W (space group Im-3m), kink in the step along [001] on the (110) surface, unreconstructed, from the vicinal (14 7 -1) surface with kinks 11.0 Å apart and terraces 6.7 Å wide by DFT-PBEsol => E_kink(unrelaxed) − E_kink(relaxed) 92 meV, number of missing neighbors within 3.28 Å per kink, in excess of those of the straight step 1
a-InZnO (In:Zn = 1:5), O atom (neighbours Zn at 1.87 Å (which has 4 O), Zn at 1.89 Å (4 O), Zn at 1.89 Å (4 O)), defect-free, quenched sample 1, rearranged to a lower form, 1 eV broadening, energy scale calibrated to ZnO's measured peak by LAK with a full core hole on r²SCAN geometries (remark: not checked against measurements; a learned potential made the glass) => O K-edge σ_abs at peak 1 of 3 0.86 Mb, cross section at the 2nd of 3 maxima in the O K-edge NEXAFS 0.72 Mb, σ_peak (O K-edge XAS, peak 3 of 3) 0.49 Mb
β-Si3N4(0001) with a NH2 coverage of 6.0 nm⁻² and a NH coverage of 6.0 nm⁻², etch step (*N)Si(OH)3 + H2O(g) + NH3(g) → *NH + NH3(g) + Si(OH)4(g) (H2O breaking the last Si-N back bond, with NH3 as the proton's relay; once the site has reacted with 2 H2O), 1.50 nm² cell by RPBE//r²SCAN+rVV10 (remark: not checked against measurements) => energy change of reaction, separated reactants to products after desorption -0.89 eV
oxygen vacancy near the interface between Al2O3 and As-terminated In0.5Ga0.5As(001), 3.6 Å into the amorphous Al2O3 from interface 2, the lower As-terminated (001) face of In0.5Ga0.5As against Al2O3, at a site bonded to 3 Al by DFT-HSE06 (remark: one site in one model; one charge is only metastable; includes a wider rearrangement of the stack; a lower structure may be missing; this method missed its lab check; includes rebonding) => ΔQ = (Σ mi ΔR_i²)^½ between charge states +2 and +1 13.9 amu^½ Å
aqueous-phase hydrolysis of the Si-O linkage by water in the SiF3-OSi(OH)3 cluster representing SiO2, 4 further explicit waters, in pure water, associative path by B3LYP-D4/C-PCM (remark: this method missed its lab check) => ΔG at 25 °C from the lower to the upper of the two points defining the ωB97M-V barrier 29.1 kJ/mol
monoclinic ZrO2 (space group P21/c), As on O's site, on the O site with 3 Zr neighbours at a mean 2.09 Å, net spin 1 μB at charge +2 and 0 μB at charge +1 by DFT-r2SCAN (remark: it has rearranged away from the named sites; one charge is never the lowest (negative U); such barriers missed their lab check, and real ones can be far lower) => classical electron capture barrier at charge +2 from the configuration coordinate diagram 0.93 eV, nonradiative electron capture barrier in the Marcus approximation, charge state +2 before capture 0.40 eV
elementary step CH3CH2OH* → CH2CH2OH* + H* on CH2CHCHCH2-covered Mo(110) with 1.8 preadsorbed CH2CHCHCH2 per nm², 1.12 nm² cell by r²SCAN+rVV10//rev-vdW-DF2 (remark: the same calculation in rev-vdW-DF2 missed its lab check on clean surfaces' barriers; the layer has a lower arrangement that the search missed; any barrier to entering the layer is left out) => apparent activation barrier, referenced to the gas-phase reactant -0.17 eV
amorphous In-Ga-Zn-O (In:Ga:Zn = 1:2:1), O atom (bonded to 1 In and 2 Ga at 1.82 to 2.10 Å), defect-free, quenched sample 6 by DFT-r2SCAN (remark: such values missed their lab check; a learned potential made the glass) => electric quadrupole coupling constant C_Q of the O-17 nucleus 5.59 MHz, asymmetry parameter η of the electric field gradient tensor 0.43
HfB2 (space group P6/mmm), Pt on B's site by PBEsol on r²SCAN geometries (remark: not checked against measurements; may not be converged with the cell's size) => heat of solution of platinum (references: bulk Pt and bulk B) 4.12 eV
amorphous InGaZnO4 (cooled at 270 K/ps), O atom (bonded to 2 Ga and 1 Zn; 2.33 Å from the defect) at an O vacancy with one H 2.7 Å away (charge -1; as H on metal; the missing O was bonded to 1 In, 1 Ga and 1 Zn; the metals nearest to the vacant site are In at 1.3 Å, Ga at 1.6 Å, Zn at 2.7 Å, In at 3.1 Å and Ga at 3.4 Å) by DFT-r2SCAN (remark: not checked against measurements; a learned potential made the glass; metals trap two of the electrons, and in HSE06 such forms are almost never as stable as charge +1; without the cell's charged background, about 0.2 eV higher per unit of positive charge; with the core hole its sign may differ) => initial-state oxygen 1s core-electron binding energy minus its mean value in the film without defects 0.07 eV, initial-state O 1s core-level shift (CLS) from the same atom's binding energy in the pristine structure -0.31 eV
amorphous In-Ga-Zn-O (In:Ga:Zn = 5:1:3), O atom (neighbours Zn at 2.11 Å (which has 5 O), In at 2.11 Å (5 O), Zn at 2.12 Å (5 O), In at 2.21 Å (6 O)), defect-free, quenched sample 5, 1 eV broadening, energy scale calibrated to ZnO's measured peak by r²SCAN with half a core hole (remark: such values missed their lab check; a learned potential made the glass) => leading-edge position of the O K-edge XAS at σ_abs = 0.25 Mb 531.07 eV, O K-edge XAS centroid (528–548 eV) 538.41 eV, E_peak (O K-edge XAS, peak 1 of 3) 534.2 eV, O K-edge absorption peak energy (2nd of 3 peaks) 537.7 eV, O K-edge XANES peak position (peak 3 of 3) 546.5 eV
P-4m2 GaAlAs2 with 6.8×10²⁰ Be atoms/cm³ occupying 6.25% of the Ga positions, ordered alloy, periodic array of neutral dopants, at the undoped r2SCAN lattice, no spin-orbit coupling by HSE06 on r²SCAN geometries (remark: not checked against measurements) => ΔE_VBM (doped minus undoped, host cores aligned) 0.085 eV, spectral weight retained by the valence band edge 99 %, Be share of the VB edge 0.7 %, CBM energy of the doped crystal relative to the pristine CBM, after alignment at the host cores 0.081 eV, remaining spectral weight at the bottom of the conduction band 95 %, Be character of the CBM 0.6 %
Ru/o-ZrO2/Ru stack in short circuit ((111)-oriented Pca2_1 film, (0001)-oriented metal), 6 cation planes thick, hcp Ru strained to fit the film, abrupt single-domain model, polarization counted from cubic fluorite, with 1/2 O removed and 1/2 F added for each outermost cation at its top interface, polarized toward the top interface by r²SCAN+rVV10 (remark: the same calculation in HSE06 missed its lab check) => electron barrier Φe at the interface with negative bound polarization charge 1.59 eV, electron barrier height for polarization directed toward the interface 1.74 eV, Schottky barrier for holes ΦBp (P away from the contact) 2.76 eV, hole barrier height for polarization directed toward the interface 2.62 eV
rock-salt BaO with 2 Ca for Ba in 16 formula units, one quasi-random cell, stress-free by r²SCAN+rVV10 (remark: not checked against measurements) => energy difference from 0.875 B1 BaO + 0.125 B1 CaO 87.8 meV per formula unit
the gas-phase abstraction RhH(PF3)4 + H → Rh(PF3)4 + H2 by ωB97X-D3(BJ) => S(TS) − S(separated reactants) at 298 K and 1 bar on the doublet spin surface -84.9 J/(mol K), zero-point energy correction to the activation enthalpy from separated reactants (doublet pathway) -0.3 kJ/mol
monoclinic HfO2, Sc_Hf-Sc_Hf pair, charge -1, spin 1/2, about C1 symmetry, nucleus: O with 2 Hf at 2.03 to 2.11 Å and 1 Sc at 2.06 Å, 2.81 Å from the atom with the most spin by DFT-HSE06 (remark: this charge is never the stable one) => principal component of A(¹⁷O) with the smallest absolute value -0.33 MHz, ¹⁷O HFC principal value Aii (second largest in magnitude) -0.64 MHz, ¹⁷O principal hyperfine coupling constant (largest in magnitude) -20.0 MHz, core contribution to the ¹⁷O Fermi contact term 5.37 MHz
O vacancy with 2 F atoms added near the interface between amorphous SiO2 and β-Ga2O3(-201), 1.0 Å into the β-Ga2O3 from interface 1 by DFT-r2SCAN (remark: one site in one model; shallow levels aren't counted) => favoured charge state q at EF = E_VBM of β-Ga2O3 1 e, favoured charge state q at EF = E_CBM of β-Ga2O3 0.00 e
amorphous In-Ga-Zn-O (In:Ga:Zn = 1:1:4), Zn atom (bonded to 4 O; 3.69 Å from the defect) at interstitial H (charge -1; as a hydroxyl; nearest metals Zn at 2.3 Å, Zn at 2.5 Å, Zn at 2.5 Å, Zn at 2.6 Å and Zn at 2.9 Å) by HSE06 on r²SCAN geometries (remark: such values missed their lab check; a learned potential made the glass; metals trap two of the electrons, and in HSE06 such forms are almost never as stable as charge +1; includes a lasting rearrangement of the glass) => ⁶⁷Zn quadrupolar coupling constant C_Q 8.0 MHz
beta-Ga2O3 (space group C2/m), Be_Ga-Hf_Ga pair, charge +1, spin 1/2, on the Ga site with 4 O at a mean 1.84 Å and the Ga site with 6 O at a mean 2.00 Å, about C1 symmetry, nucleus: Be with 4 O at 1.60 to 1.87 Å, part of the defect, 1.87 Å from the atom with the most spin by DFT-HSE06 => smallest-magnitude principal ⁹Be hyperfine value 0.37 MHz, ⁹Be hyperfine tensor principal value intermediate in absolute size 3.90 MHz, largest-magnitude principal ⁹Be hyperfine value 3.99 MHz
O vacancy near the SiO2 interface on the polar faces of 4H-SiC (model 3), 2.3 Å into the amorphous SiO2 from interface 2, the C face, (000-1), of 4H-SiC against SiO2, at a site bonded to 2 Si by DFT-HSE06 (remark: one site in one model; a metastable level; this method missed its lab check) => fixed-geometry +2 → +1 level above the valence-band edge of 4H-SiC 1.36 eV, reorganisation energy released in charge state +1 after vertical charge transition from +2 1.26 eV, ΔQ = (Σ mi ΔR_i²)^½ between charge states +2 and +1 1.8 amu^½ Å
capacitor at V = 0 (film: wurtzite Ga0.67Sc0.33N (0001), both electrodes: TiC (111) with C termination), 8 cation planes thick, ordered alloy with zigzag chains of the rarer cation, rock-salt TiC strained to fit the film, single domain by PBEsol with a finer k-mesh on r²SCAN+rVV10 geometries (remark: the same calculation in r2SCAN+rVV10 missed its lab check; the electrode is strained by up to 6.3%; an electrode reconstructed; an interface reacted; includes any change in the interface's bonding) => Φn(P away from electrode) − Φn(P toward electrode) -0.13 eV
amorphous SiOₓ with x = 1.5 (modelled as Si44O66), one Ar atom by PBE0-D3(BJ) on r²SCAN+rVV10 geometries (remark: not checked against measurements; the glass is a bond-switching model; in some cells the top is approximate, as no saddle converged) => overall permeation barrier along the optimal minimum-energy path (MEP) through the glass, referenced to the isolated gas species (5-cell median) 1.40 eV, median diffusion barrier over 5 cells (highest point on the lowest-barrier path through the glass, relative to the lowest-energy site) 1.58 eV
amorphous In-Ga-Zn-O (In:Ga:Zn = 5:1:6), Zn atom (bonded to 4 O; 2.62 Å from the defect) at interstitial H (charge -1; as a hydroxyl; nearest metals Ga at 2.4 Å, In at 2.5 Å, Ga at 2.5 Å, Zn at 2.6 Å and Zn at 2.6 Å) by LAK on r²SCAN geometries (remark: such values missed their lab check; a learned potential made the glass; it may ionize in a larger cell; metals trap two of the electrons, and in HSE06 such forms are almost never as stable as charge +1; includes a lasting rearrangement of the glass) => ⁶⁷Zn quadrupolar coupling constant C_Q -5.3 MHz
(01-12) InF3 surface, reaction In(SCH3)* + 2 F* → In vacancy + InF2(SCH3)(g) at a top In atom (originally bonded to 6 F), 1.17 nm² cell by rev-vdW-DF2//r²SCAN+rVV10 (remark: not checked against measurements) => energy required for desorption of the etch product 4.18 eV